Simulation summary

compound, symmetry, system, functional, result
C18H4F4N4O4, P-1, -, rVV10, computed Eg 1.51 eV
InCu2BS4, #82, -, r²SCAN, computed Eg 1.58 eV
ordered Zr0.5Ti0.5GeO4, #82, ε_biax = +2.4% in the (001) plane, r²SCAN, cell volume per atom 10.2 Å³/atom
Ba4AsTe2I, #139, -, GGA-PBEsol, lowest zone-center optical phonon frequency (negative if imaginary) 38.43 1/cm